Simulation summary

[r2SCAN, against HSE06's band edges] fergusonite lutetium niobate, Ge_Nb: acceptor level position above Ev = 1.09 eV, ionization energy of the deepest defect level, measured from the nearer band edge = 1.09 eV, defect emission peak energy = 2.79 eV, classical carrier capture barrier ΔEb = 1.44 eV
[r2SCAN, against HSE06's band edges] ordered ZnSe0.875S0.125 (F-43m), Sb_Se: acceptor level position above Ev = 1.19 eV, ionization energy of the deepest defect level, measured from the nearer band edge = 1.19 eV